Calculated properties

splitting of surface-bound CH₃CH(CH₃)OH into surface-bound CH₃CH(CH₂)OH and H on the rhodium (111) surface already carrying 1.9 ethylcyclopentadienyl ligands per square nanometer, in-plane cell area 1.57 nm²; rev-vdW-DF2 (remark: this method missed its lab check on clean surfaces' barriers; any barrier to entering the layer is left out); transition-state energy referenced to the vapor-phase reactant 0.10 eV
N on O's site near the interface of amorphous HfO2 on amorphous InGaZn4O7, 2.9 Å into the amorphous InGaZn4O7 from interface 2, at a site bonded to 1 Ga + 3 Zn; HSE06 (remark: one site in one model; this method missed its lab check); isotropic 14N hyperfine splitting constant of the atom bearing the most spin density, in the 0 charge state 26.6 MHz
the aqueous equilibrium [Ce(C6H5O7)(H2O)6] ⇌ [Ce(C6H5O7)(OH)(H2O)4]⁻ + H2O + H⁺, ligand, in any protonation state: citrate; ωB97M-V/C-PCM//B3LYP-D4 with no outer waters and a literature proton hydration energy (remark: the same calculation in ωB97M-V/SMD missed its lab check); acid dissociation exponent at 25 °C 9.3
(110) twin boundary in monoclinic HfO₂ with Zr substituted on a Hf site, charge state 0, single solute atom in a 1.15 nm² boundary cell; HSE06 (remark: not checked against measurements; the cut leaves faces that lie above the crystal's plain ones); solute-induced change in the work of separation per solute atom in the Rice-Wang model, lowest-energy site on either fracture surface (negative = embrittling) -0.13 eV